glassy Co60Nb5B35 by DFT-r2SCAN (remark: a learned potential made the glass) => density 7.945 g/cm³, mean coordination 11.7, mean bond length 2.344 Å, formation energy -0.0725 eV/atom
amorphous Hf55Mg40La5 oxide by r²SCAN+rVV10 (remark: a learned potential made the glass) => density 7.316 g/cm³, Young's modulus 130 GPa, mean coordination of the cations 5.73, mean bond length 2.097 Å, formation energy -3.46 eV/atom
Ge45As8Se28S19 glass by r²SCAN+rVV10 (remark: a learned potential made the glass) => density 4.357 g/cm³, Young's modulus 31.5 GPa, mean coordination 2.96, mean bond length 2.414 Å, formation energy -0.129 eV/atom
(SnO2)0.788(Ga2O3)0.212 glass by r²SCAN+rVV10 (remark: a learned potential made the glass) => density 6.268 g/cm³, Young's modulus 132 GPa, mean coordination of the cations 5.45, mean bond length 2.018 Å, formation energy -1.82 eV/atom
amorphous Si46S54 by r²SCAN+rVV10 (remark: a learned potential made the glass) => density 1.900 g/cm³, Young's modulus 27.0 GPa, mean coordination 2.92, mean bond length 2.200 Å, formation energy -0.453 eV/atom
amorphous Ti61Ta33Nb6 oxide by r²SCAN+rVV10 (remark: a learned potential made the glass) => density 5.420 g/cm³, Young's modulus 105 GPa, mean coordination of the cations 5.58, mean bond length 1.944 Å, formation energy -3.16 eV/atom
(SiO2)0.693(Al2O3)0.229(Y2O3)0.078 glass by r²SCAN+rVV10 (remark: a learned potential made the glass) => density 2.927 g/cm³, Young's modulus 88.9 GPa, mean coordination of the cations 4.41, mean bond length 1.809 Å, formation energy -3.12 eV/atom
glassy Co81Nb11Fe8 by DFT-r2SCAN (remark: a learned potential made the glass) => density 8.800 g/cm³, mean coordination 12.6, mean bond length 2.567 Å, formation energy 0.0832 eV/atom
glassy Fe74Co9Sc5B12 by DFT-r2SCAN (remark: a learned potential made the glass) => density 7.206 g/cm³, mean coordination 12.4, mean bond length 2.544 Å, formation energy 0.0335 eV/atom
amorphous Sn36In35Zr17Zn12 oxide by r²SCAN+rVV10 (remark: a learned potential made the glass) => density 6.400 g/cm³, Young's modulus 115 GPa, mean coordination of the cations 5.70, mean bond length 2.103 Å, formation energy -2.09 eV/atom
Al0.71Si0.22Hf0.07O1.136N0.339 glass by r²SCAN+rVV10 (remark: a learned potential made the glass) => density 3.570 g/cm³, Young's modulus 149 GPa, mean coordination of the cations 4.42, mean bond length 1.825 Å, formation energy -2.70 eV/atom
amorphous Sn29In28Al25Ga18 oxide by r²SCAN+rVV10 (remark: a learned potential made the glass) => density 5.680 g/cm³, Young's modulus 111 GPa, mean coordination of the cations 5.20, mean bond length 2.003 Å, formation energy -2.14 eV/atom
amorphous Fe56B16Ta16Si12 by DFT-r2SCAN (remark: a learned potential made the glass) => density 9.212 g/cm³, mean coordination 12.0, mean bond length 2.557 Å, formation energy -0.0637 eV/atom
(HfO2)0.677(SiO2)0.265(Al2O3)0.058 glass by r²SCAN+rVV10 (remark: a learned potential made the glass) => density 7.077 g/cm³, Young's modulus 130 GPa, mean coordination of the cations 5.56, mean bond length 1.992 Å, formation energy -3.47 eV/atom
(SiO2)0.788(Ta2O5)0.212 glass by a learned potential => density 3.847 g/cm³, number density 63.23 atoms/nm³, mean coordination of the cations 4.411
glassy Co63Ni5B32 by DFT-r2SCAN (remark: a learned potential made the glass) => density 8.014 g/cm³, mean coordination 11.9, mean bond length 2.333 Å, formation energy -0.0213 eV/atom
Ge23Se27.7S49.3 glass by a learned potential => density 2.877 g/cm³, number density 31.85 atoms/nm³, mean coordination 2.468
amorphous Al77Y12K11 oxide by r²SCAN+rVV10 (remark: a learned potential made the glass) => density 3.179 g/cm³, Young's modulus 119 GPa, mean coordination of the cations 5.00, mean bond length 2.063 Å, formation energy -3.23 eV/atom
amorphous Si51Mg23Al21Ti5 oxide by r²SCAN+rVV10 (remark: a learned potential made the glass) => density 2.662 g/cm³, Young's modulus 83.8 GPa, mean coordination of the cations 4.28, mean bond length 1.782 Å, formation energy -3.02 eV/atom
(HfO2)0.667(Y2O3)0.333 glass by r²SCAN+rVV10 (remark: a learned potential made the glass) => density 7.456 g/cm³, Young's modulus 132 GPa, mean coordination of the cations 6.49, mean bond length 2.209 Å, formation energy -3.82 eV/atom
(SiO2)0.526(HfO2)0.421(La2O3)0.053 glass by r²SCAN+rVV10 (remark: a learned potential made the glass) => density 5.402 g/cm³, Young's modulus 89.5 GPa, mean coordination of the cations 5.11, mean bond length 1.966 Å, formation energy -3.33 eV/atom
(ZrO2)0.88(HfO2)0.05(TeO2)0.07 glass by r²SCAN+rVV10 (remark: a learned potential made the glass) => density 5.719 g/cm³, Young's modulus 130 GPa, mean coordination of the cations 6.36, mean bond length 2.126 Å, formation energy -3.48 eV/atom
(ZrO2)0.936(Al2O3)0.032(Y2O3)0.032 glass by r²SCAN+rVV10 (remark: a learned potential made the glass) => density 5.551 g/cm³, Young's modulus 141 GPa, mean coordination of the cations 6.65, mean bond length 2.141 Å, formation energy -3.66 eV/atom
(SiO2)0.631(MgO)0.225(P2O5)0.07(GeO2)0.075 glass by r²SCAN+rVV10 (remark: a learned potential made the glass) => density 2.575 g/cm³, Young's modulus 72.2 GPa, mean coordination of the cations 4.12, mean bond length 1.705 Å, formation energy -2.79 eV/atom